DFT results

gas-phase oxygen transfer MoCp(CO)(NO) + N2O → MoOCp(CO)(NO) + N2
functional: transition-state theory with Eckart tunneling on ωB97M-V//ωB97X-D3(BJ) (ωB97X-V for some structures)
remark: this method missed its lab check on rates; overstated, as the saddle lies below the reactants; a far lower saddle may exist
log10 P_rxn (per collision, T = 100 °C, high-pressure limit): -4.9
log10 P_rxn (per collision, T = 200 °C, high-pressure limit): -4.9
log10 P_rxn (per collision, T = 300 °C, high-pressure limit): -4.8
log10 P_rxn (per collision, T = 400 °C, high-pressure limit): -4.8

reaction of Ta(CH₃O)₂I₃ with CH₃OH to form Ta(CH₃O)₃I₂ and HI in the gas phase
functional: transition-state theory with Eckart tunneling on ωB97M-V//ωB97X-D3(BJ)
remark: this method missed its lab check on rates; overstated, as the saddle lies below the reactants
log10 P_rxn (per collision, T = 100 °C, high-pressure limit): -5.1
log10 P_rxn (per collision, T = 200 °C, high-pressure limit): -5.2
log10 P_rxn (per collision, T = 300 °C, high-pressure limit): -5.3
log10 P_rxn (per collision, T = 400 °C, high-pressure limit): -5.3

gas-phase oxidative addition WCp2 + Cl2 → WCp2Cl2
functional: transition-state theory with Eckart tunneling on ωB97M-V//ωB97X-D3(BJ)
remark: this method missed its lab check on rates; needs a change of spin, so may be far slower; overstated, as the saddle lies below the reactants; may be far slower at low pressure; strong spin-orbit coupling is left out
log10 of the per-collision reaction efficiency for the triplet channel at 100 °C in the high-pressure limit: -1.7
log10 of the per-collision reaction efficiency for the triplet channel at 200 °C in the high-pressure limit: -2.0
log10 of the per-collision reaction efficiency for the triplet channel at 300 °C in the high-pressure limit: -2.2
log10 of the per-collision reaction efficiency for the triplet channel at 400 °C in the high-pressure limit: -2.4

the gas-phase ligand exchange NbH3Cp2 + AlH3 → NbH4Cp + AlH2Cp
functional: transition-state theory with Eckart tunneling on ωB97M-V//ωB97X-D3(BJ)
remark: not checked against measurements; in ωB97M-V at 300 °C it's limited by the products' separation, so only an upper bound
log10 P_rxn (per collision, T = 100 °C, high-pressure limit): -27.3
log10 P_rxn (per collision, T = 200 °C, high-pressure limit): -20.7
log10 P_rxn (per collision, T = 300 °C, high-pressure limit): -16.5
log10 P_rxn (per collision, T = 400 °C, high-pressure limit): -13.5

the gas-phase ligand exchange SiCl(CH3)3 + SiCl(CH3)3 → SiCl2(CH3)2 + Si(CH3)4
functional: transition-state theory with Eckart tunneling on ωB97M-V//ωB97X-D3(BJ)
remark: not checked against measurements; one step's saddle wasn't found in DFT
log10 P_rxn (per collision, T = 100 °C, high-pressure limit): -37.3
log10 P_rxn (per collision, T = 200 °C, high-pressure limit): -30.6
log10 P_rxn (per collision, T = 300 °C, high-pressure limit): -26.3
log10 P_rxn (per collision, T = 400 °C, high-pressure limit): -23.2

gas-phase reaction Ir(Me-amd)(CO)₂ + N₂H₄ → Ir(Me-amd)(NH₂)₂(CO)₂, Me-amd: N,N'-dimethylacetamidinate
functional: transition-state theory with Eckart tunneling on ωB97M-V//ωB97X-D3(BJ)
remark: this method missed its lab check on rates; spin-contaminated; may be far slower at low pressure
log10 P_rxn (per collision, T = 100 °C, high-pressure limit): -35.1
log10 P_rxn (per collision, T = 200 °C, high-pressure limit): -29.0
log10 P_rxn (per collision, T = 300 °C, high-pressure limit): -25.0
log10 P_rxn (per collision, T = 400 °C, high-pressure limit): -22.1

the gas-phase protolysis Pt(CH3)2(NH2)Cp + NH3 → Pt(CH3)(NH2)2Cp + CH4
functional: transition-state theory with Eckart tunneling on ωB97M-V//ωB97X-D3(BJ)
remark: this method missed its lab check on rates
log10 P_rxn (per collision, T = 100 °C, high-pressure limit): -28.8
log10 P_rxn (per collision, T = 200 °C, high-pressure limit): -23.9
log10 P_rxn (per collision, T = 300 °C, high-pressure limit): -20.6
log10 P_rxn (per collision, T = 400 °C, high-pressure limit): -18.2

gas-phase reaction Si(OCH3)3(CH2CH2CH3) + cyclo[NHSiH2NHSiH2] → Si(OCH3)2(CH2CH2CH3)(NHSiH2NHSiH2OCH3), second reactant: a molecular model of a silazane ring of two Si; surface modeled: silicon nitride
functional: transition-state theory with Eckart tunneling on ωB97M-V//ωB97X-D3(BJ)
remark: not checked against measurements; a structure keeps a stray imaginary mode; a lower saddle may exist
log10 P_rxn (per collision, T = 100 °C, high-pressure limit): -10.9
log10 P_rxn (per collision, T = 200 °C, high-pressure limit): -10.3
log10 P_rxn (per collision, T = 300 °C, high-pressure limit): -9.9
log10 P_rxn (per collision, T = 400 °C, high-pressure limit): -9.6

gas-phase ligand exchange Ti(CH3)2Cp2 + SiH2Cl2 → Ti(CH3)Cp2Cl + SiH2ClCH3
functional: transition-state theory with Eckart tunneling on ωB97M-V//ωB97X-D3(BJ)
remark: not checked against measurements; part of the path wasn't followed, so the barrier may be higher
log10 P_rxn (per collision, T = 100 °C, high-pressure limit): -13.5
log10 P_rxn (per collision, T = 200 °C, high-pressure limit): -12.0
log10 P_rxn (per collision, T = 300 °C, high-pressure limit): -11.0
log10 P_rxn (per collision, T = 400 °C, high-pressure limit): -10.3

reaction of AlH(CH₃)₂ with H₂ to form AlH₂(CH₃) and CH₄ in the gas phase
functional: transition-state theory with Eckart tunneling on ωB97M-V//ωB97X-D3(BJ)
remark: this method missed its lab check on rates
log10 P_rxn (per collision, T = 100 °C, high-pressure limit): -18.8
log10 P_rxn (per collision, T = 200 °C, high-pressure limit): -15.7
log10 P_rxn (per collision, T = 300 °C, high-pressure limit): -13.6
log10 P_rxn (per collision, T = 400 °C, high-pressure limit): -12.1

the gas-phase protolysis Al(C2H5)2(NH2) + NH3 → Al(C2H5)(NH2)2 + C2H6
functional: transition-state theory with Eckart tunneling on ωB97M-V//ωB97X-D3(BJ)
remark: this method missed its lab check on rates
log10 P_rxn (per collision, T = 100 °C, high-pressure limit): -8.3
log10 P_rxn (per collision, T = 200 °C, high-pressure limit): -7.4
log10 P_rxn (per collision, T = 300 °C, high-pressure limit): -6.8
log10 P_rxn (per collision, T = 400 °C, high-pressure limit): -6.3

RhF₆ + BCl₃ → RhClF₅ + BCl₂F (gas-phase ligand exchange)
functional: transition-state theory with Eckart tunneling on ωB97M-V//ωB97X-D3(BJ)
remark: not checked against measurements; in ωB97M-V at 300 °C it's limited by collisions, so only an upper bound; overstated, as the saddle lies below the reactants; the pair may be trapped as a complex
log10 P_rxn (per collision, T = 100 °C, high-pressure limit): 0.0
log10 P_rxn (per collision, T = 200 °C, high-pressure limit): 0.0
log10 P_rxn (per collision, T = 300 °C, high-pressure limit): 0.0
log10 P_rxn (per collision, T = 400 °C, high-pressure limit): 0.0

protolytic ligand exchange Sb(N(CH₃)₂)3 + CH₃OH → Sb(N(CH₃)₂)2(CH₃O) + HN(CH₃)₂ in the gas phase
functional: transition-state theory with Eckart tunneling on ωB97M-V//ωB97X-D3(BJ)
remark: this method missed its lab check on rates
log10 P_rxn (per collision, T = 100 °C, high-pressure limit): -7.3
log10 P_rxn (per collision, T = 200 °C, high-pressure limit): -7.0
log10 P_rxn (per collision, T = 300 °C, high-pressure limit): -6.7
log10 P_rxn (per collision, T = 400 °C, high-pressure limit): -6.5

the gas-phase protolysis GeH4 + H2O2 → GeH3OOH + H2
functional: transition-state theory with Eckart tunneling on ωB97M-V//ωB97X-D3(BJ)
remark: this method missed its lab check on rates
log10 P_rxn (per collision, T = 100 °C, high-pressure limit): -27.7
log10 P_rxn (per collision, T = 200 °C, high-pressure limit): -22.7
log10 P_rxn (per collision, T = 300 °C, high-pressure limit): -19.3
log10 P_rxn (per collision, T = 400 °C, high-pressure limit): -16.9

gas-phase protolysis Pt(CH3)2CpF + HF → Pt(CH3)CpF2 + CH4
functional: transition-state theory with Eckart tunneling on ωB97M-V//ωB97X-D3(BJ)
remark: this method missed its lab check on rates; part of the path wasn't followed, so the barrier may be higher
log10 P_rxn (per collision, T = 100 °C, high-pressure limit): -25.4
log10 P_rxn (per collision, T = 200 °C, high-pressure limit): -20.9
log10 P_rxn (per collision, T = 300 °C, high-pressure limit): -17.8
log10 P_rxn (per collision, T = 400 °C, high-pressure limit): -15.7

the gas-phase protolysis MoHCp(CO)3 + HCl → MoHCl(CO)3 + CpH
functional: transition-state theory with Eckart tunneling on ωB97M-V//ωB97X-D3(BJ)
remark: this method missed its lab check on rates
log10 P_rxn (per collision, T = 100 °C, high-pressure limit): -25.6
log10 P_rxn (per collision, T = 200 °C, high-pressure limit): -21.0
log10 P_rxn (per collision, T = 300 °C, high-pressure limit): -18.0
log10 P_rxn (per collision, T = 400 °C, high-pressure limit): -15.8

gas-phase reaction CH3C(O)OH + SiCl(OSiH3)3 → HCl + Si(OSiH3)3(OC(O)(CH3)), second reactant: a molecular model of a chloride; surface modeled: silica
functional: transition-state theory with Eckart tunneling on ωB97M-V//ωB97X-D3(BJ)
remark: not checked against measurements
log10 P_rxn (per collision, T = 100 °C, high-pressure limit): -16.5
log10 P_rxn (per collision, T = 200 °C, high-pressure limit): -14.5
log10 P_rxn (per collision, T = 300 °C, high-pressure limit): -13.1
log10 P_rxn (per collision, T = 400 °C, high-pressure limit): -12.1

reaction of Hf(OH)₃I with H₂O to form Hf(OH)₄ and HI in the gas phase
functional: transition-state theory with Eckart tunneling on ωB97M-V//ωB97X-D3(BJ)
remark: this method missed its lab check on rates
log10 P_rxn (per collision, T = 100 °C, high-pressure limit): -7.3
log10 P_rxn (per collision, T = 200 °C, high-pressure limit): -6.6
log10 P_rxn (per collision, T = 300 °C, high-pressure limit): -6.2
log10 P_rxn (per collision, T = 400 °C, high-pressure limit): -5.8

the gas-phase insertion SiH3N(CH3)2 + SiHCl → CH3N(CH3)SiH2SiH2Cl
functional: transition-state theory with Eckart tunneling on ωB97M-V//ωB97X-D3(BJ)
remark: this method missed its lab check on rates; overstated, as the saddle lies below the reactants; may be far slower at low pressure
log10 P_rxn (per collision, T = 100 °C, high-pressure limit): -2.8
log10 P_rxn (per collision, T = 200 °C, high-pressure limit): -3.5
log10 P_rxn (per collision, T = 300 °C, high-pressure limit): -3.9
log10 P_rxn (per collision, T = 400 °C, high-pressure limit): -4.1

gas-phase abstraction Sc(acac)3 + OH → Sc(CH3C(O)CHC(CH2)O)(acac)2 + H2O, acac: acetylacetonate
functional: transition-state theory with Eckart tunneling on ωB97M-V//ωB97X-D3(BJ)
remark: not checked against measurements; overstated, as the saddle lies below the reactants
log10 P_rxn (per collision, T = 100 °C, high-pressure limit): -2.8
log10 P_rxn (per collision, T = 200 °C, high-pressure limit): -3.1
log10 P_rxn (per collision, T = 300 °C, high-pressure limit): -3.2
log10 P_rxn (per collision, T = 400 °C, high-pressure limit): -3.3

gas-phase reaction WF6 + Si(OH)(OSiH3)3 → W(OH)F5 + SiF(OSiH3)3, second reactant: a molecular model of a lone silanol; surface modeled: silica
functional: transition-state theory with Eckart tunneling on ωB97M-V//ωB97X-D3(BJ)
remark: not checked against measurements; a lower saddle may exist
log10 P_rxn (per collision, T = 100 °C, high-pressure limit): -15.4
log10 P_rxn (per collision, T = 200 °C, high-pressure limit): -13.7
log10 P_rxn (per collision, T = 300 °C, high-pressure limit): -12.6
log10 P_rxn (per collision, T = 400 °C, high-pressure limit): -11.8

formation of Nb(CH₂)(CH₃)₂Cl₂ and H₂ from Nb(CH₃)₃Cl₂ and a free H atom via gas-phase abstraction
functional: transition-state theory with Eckart tunneling on ωB97M-V//ωB97X-D3(BJ)
remark: not checked against measurements
log10 P_rxn (per collision, T = 100 °C, high-pressure limit): -5.3
log10 P_rxn (per collision, T = 200 °C, high-pressure limit): -4.7
log10 P_rxn (per collision, T = 300 °C, high-pressure limit): -4.1
log10 P_rxn (per collision, T = 400 °C, high-pressure limit): -3.8

gas-phase ligand exchange SiBr4 + Al(N(CH3)2)3 → SiBr3N(CH3)2 + Al(N(CH3)2)2Br
functional: transition-state theory with Eckart tunneling on ωB97M-V//ωB97X-D3(BJ)
remark: not checked against measurements
log10 P_rxn (per collision, T = 100 °C, high-pressure limit): -7.6
log10 P_rxn (per collision, T = 200 °C, high-pressure limit): -7.3
log10 P_rxn (per collision, T = 300 °C, high-pressure limit): -7.2
log10 P_rxn (per collision, T = 400 °C, high-pressure limit): -7.0

the gas-phase reaction MoH2Cp2 + SiH(NH2)3 → MoH3Cp + Si(NH2)3(cyclo[CHCHCHCHCH]), second reactant: a molecular model of a hydride on nitride; surface modeled: silicon nitride
functional: transition-state theory with Eckart tunneling on ωB97M-V//ωB97X-D3(BJ)
remark: not checked against measurements; another of the model's groups binds in the highest saddle, which may lie too low; needs a change of spin, so may be far slower
common logarithm of the limiting high-pressure reaction probability per collision via the singlet route at 100 °C: -38.1
common logarithm of the limiting high-pressure reaction probability per collision via the singlet route at 200 °C: -30.2
common logarithm of the limiting high-pressure reaction probability per collision via the singlet route at 300 °C: -26.0
common logarithm of the limiting high-pressure reaction probability per collision via the singlet route at 400 °C: -23.1